With r²SCAN+rVV10, we obtain for OsCuTlCl6 (space group No. 5) a Cu atomic magnetic moment μ(Cu) of 0.38 Bohr magnetons and an Os atomic magnetic moment μ(Os) of 0.85 Bohr magnetons.